compound, case, method, remark, result
non-crystalline Ga-Zn oxide of metal composition Ga:Zn = 2:1, "Ga atom (bonded to 4 O at 1.81 to 1.87 Å) (the 2nd highest in coupling of 3 such), no defects, quench #5", HSE06 on r²SCAN geometries, such values missed their lab check; a learned potential made the glass, quadrupole coupling C_Q of ⁷¹Ga 15.2 MHz
amorphous In-Ga-Zn oxide (In:Ga:Zn = 1:4:1), "Ga atom (neighbours O at 1.81, 1.84 and 1.91 Å; H at 1.56 Å; nearest metal In at 3.19 Å; 1.56 Å from the defect) at an O vacancy holding two H (charge 0; as two H on metals; the missing O was bonded to 3 Ga; nearest metals Ga at 2.1 Å, Ga at 2.3 Å, Ga at 2.9 Å, Zn at 3.0 Å and Ga at 3.2 Å)", LAK on r²SCAN geometries, such values missed their lab check; a learned potential made the glass; includes a lasting rearrangement of the glass, quadrupole coupling C_Q of ⁷¹Ga 23.1 MHz; field-gradient asymmetry η 0.79
non-crystalline In-Ga oxide of metal composition In:Ga = 1:1, "Ga atom (with a share of the trapped electrons; neighbours O at 1.84, 1.94 and 2.02 Å; nearest metal In at 2.79 Å; 4.09 Å from the defect) at an O vacancy holding one H (charge -1; as H on metal; the missing O was bonded to 1 In and 2 Ga; nearest metals Ga at 1.7 Å, In at 2.0 Å, Ga at 3.0 Å, Ga at 3.5 Å and Ga at 3.5 Å)", LAK on r²SCAN geometries, "such values missed their lab check; a learned potential made the glass; it may ionize in a larger cell; metals trap two of the electrons, and in HSE06 such forms are almost never as stable as charge +1; includes a lasting rearrangement of the glass", quadrupole coupling C_Q of ⁷¹Ga -23.6 MHz; field-gradient asymmetry η 0.86
amorphous In-Ga-Zn-O (In:Ga:Zn = 3:2:1), "Ga atom (bonded to 4 O; 3.17 Å from the defect) at interstitial H (charge +1; as a hydroxyl; nearest metals In at 2.5 Å, Zn at 2.5 Å, Zn at 2.8 Å, In at 2.9 Å and In at 3.0 Å)", r2SCAN, such values missed their lab check; a learned potential made the glass, quadrupole coupling C_Q of ⁷¹Ga 16.3 MHz; field-gradient asymmetry η 0.48
amorphous In-Ga-Zn-O (In:Ga:Zn = 2:3:1), "Ga atom (bonded to 4 O; 3.82 Å from the defect) at an O vacancy (charge 0; the missing O was bonded to 2 Ga and 1 Zn; nearest metals Ga at 1.6 Å, Ga at 1.7 Å, Zn at 2.7 Å, Ga at 3.4 Å and Zn at 3.5 Å)", r2SCAN, such values missed their lab check; a learned potential made the glass, quadrupole coupling C_Q of ⁷¹Ga 12.4 MHz; field-gradient asymmetry η 0.22
non-crystalline Ga-Zn oxide of metal composition Ga:Zn = 1:2, "Ga atom (bonded to 4 O at 1.82 to 1.89 Å) (the lower in coupling of 2 such), no defects, quench #7", r2SCAN, such values missed their lab check; a learned potential made the glass, quadrupole coupling C_Q of ⁷¹Ga 13.9 MHz; field-gradient asymmetry η 0.69
amorphous In-Ga-Zn-O (In:Ga:Zn = 1:1:2), "Ga atom (bonded to 4 O; 3.74 Å from the defect) at an O vacancy (charge 0; the missing O was bonded to 1 Ga and 3 Zn; nearest metals Ga at 1.4 Å, Zn at 1.7 Å, Zn at 1.7 Å, Zn at 2.3 Å and Zn at 3.3 Å)", HSE06 on r²SCAN geometries, such values missed their lab check; a learned potential made the glass, quadrupole coupling C_Q of ⁷¹Ga 22.8 MHz
amorphous In-Ga-Zn-O (In:Ga:Zn = 1:3:2), "Ga atom (bonded to 4 O at 1.82 to 1.92 Å), no defects, quench #8", r2SCAN, such values missed their lab check; a learned potential made the glass, quadrupole coupling C_Q of ⁷¹Ga 20.5 MHz; field-gradient asymmetry η 0.80
amorphous In-Ga oxide (In:Ga = 1:5), "Ga atom (neighbours O at 1.81, 1.87 and 1.88 Å; H at 1.62 Å; nearest metal Ga at 3.09 Å; 1.62 Å from the defect) at an O vacancy holding two H (charge +2; as one H on metal and a hydroxyl; the missing O was bonded to 1 In and 2 Ga; nearest metals Ga at 1.8 Å, Ga at 1.9 Å, In at 2.5 Å, Ga at 3.2 Å and Ga at 3.6 Å)", HSE06 on r²SCAN geometries, such values missed their lab check; a learned potential made the glass, quadrupole coupling C_Q of ⁷¹Ga 14.7 MHz; field-gradient asymmetry η 0.89
amorphous In-Ga-Zn-O (In:Ga:Zn = 1:2:1), "Ga atom (bonded to 4 O at 1.84 to 1.93 Å), no defects, quench #6", r2SCAN, such values missed their lab check; a learned potential made the glass, quadrupole coupling C_Q of ⁷¹Ga 22.8 MHz; field-gradient asymmetry η 0.89
amorphous In-Ga-Zn oxide (In:Ga:Zn = 4:1:1), "Ga atom (bonded to 4 O at 1.80 to 1.87 Å), defect-free, quenched sample 6", HSE06 on r²SCAN geometries, such values missed their lab check; a learned potential made the glass, quadrupole coupling C_Q of ⁷¹Ga -17.1 MHz
non-crystalline In-Ga oxide of metal composition In:Ga = 3:1, "Ga atom (bonded to 5 O; 2.45 Å from the defect) at an O vacancy holding one H (charge +1; as H on metal; the missing O was bonded to 3 In and 1 Ga; nearest metals In at 2.1 Å, In at 2.1 Å, Ga at 2.4 Å, In at 2.6 Å and In at 3.6 Å)", HSE06 on r²SCAN geometries, such values missed their lab check; a learned potential made the glass, quadrupole coupling C_Q of ⁷¹Ga 39.0 MHz
non-crystalline In-Ga oxide of metal composition In:Ga = 1:2, "Ga atom (bonded to 5 O; 3.55 Å from the defect) at an O vacancy holding one H (charge +1; as H on metal; the missing O was bonded to 1 In and 2 Ga; nearest metals Ga at 1.7 Å, In at 2.2 Å, Ga at 2.4 Å, In at 3.2 Å and Ga at 3.6 Å)", r2SCAN, "such values missed their lab check; a learned potential made the glass; the sign means little, as η is near 1", quadrupole coupling C_Q of ⁷¹Ga -13.6 MHz; field-gradient asymmetry η 0.96
Ga₂O₃ (amorphous), "Ga atom (bonded to 4 O; to 5 O without the defect; 2.50 Å from the defect) at interstitial H (charge -1; as a hydroxyl; nearest metals Ga at 2.3 Å, Ga at 2.3 Å, Ga at 2.4 Å, Ga at 2.5 Å and Ga at 2.9 Å)", HSE06 on r²SCAN geometries, such values missed their lab check; a learned potential made the glass; metals trap two of the electrons; includes a lasting rearrangement of the glass, quadrupole coupling C_Q of ⁷¹Ga 17.2 MHz
non-crystalline Ga-Zn oxide of metal composition Ga:Zn = 5:1, "Ga atom (bonded to 5 O; to 6 O without the defect; 2.15 Å from the defect) at an O vacancy (charge +2; the missing O was bonded to 3 Ga; nearest metals Ga at 2.2 Å, Ga at 2.4 Å, Ga at 2.5 Å, Ga at 2.5 Å and Ga at 2.8 Å)", LAK on r²SCAN geometries, such values missed their lab check; a learned potential made the glass; includes a lasting rearrangement of the glass, quadrupole coupling C_Q of ⁷¹Ga -12.5 MHz
non-crystalline Ga-Zn oxide of metal composition Ga:Zn = 1:5, "Ga atom (bonded to 4 O at 1.81 to 1.91 Å), no defects, quench #3", r2SCAN, such values missed their lab check; a learned potential made the glass, quadrupole coupling C_Q of ⁷¹Ga 22.2 MHz; field-gradient asymmetry η 0.73
a-InGaZnO₄ cooled at a rate of 3 × 10¹² K/s, "Ga atom (bonded to 4 O; 2.64 Å from the defect) at interstitial H (charge -1; as H on metal; nearest metals Ga at 1.8 Å, In at 1.9 Å, Ga at 2.6 Å, In at 2.8 Å and Zn at 3.5 Å)", LAK on r²SCAN geometries, such values missed their lab check; a learned potential made the glass; usually not the lowest form at this charge; includes a lasting rearrangement of the glass, quadrupole coupling C_Q of ⁷¹Ga -21.1 MHz
amorphous In-Ga oxide (In:Ga = 2:1), "Ga atom (bonded to 4 O at 1.82 to 1.92 Å), defect-free, quenched sample 7", HSE06 on r²SCAN geometries, such values missed their lab check; a learned potential made the glass, quadrupole coupling C_Q of ⁷¹Ga 23.1 MHz
amorphous Ga-Zn oxide (Ga:Zn = 1:1), "Ga atom (bonded to 4 O at 1.83 to 1.87 Å) (the higher in coupling of 2 such), defect-free, quenched sample 7", HSE06 on r²SCAN geometries, such values missed their lab check; a learned potential made the glass, quadrupole coupling C_Q of ⁷¹Ga 19.0 MHz
amorphous In-Ga-Zn oxide (In:Ga:Zn = 10:1:1), "Ga atom (bonded to 4 O at 1.82 to 1.91 Å), defect-free, quenched sample 5", HSE06 on r²SCAN geometries, such values missed their lab check; a learned potential made the glass, quadrupole coupling C_Q of ⁷¹Ga 19.4 MHz